Q: What does r²SCAN give for CsCaHClF (space group Pmmm) (remark: doubtful: the cell and its end members may not have kept one structure)?
A: The energy of mixing ΔE_mix (reference states: CsCaHF2 and CsCaHCl2, both in space group P4/mmm) is 54.02 meV/atom.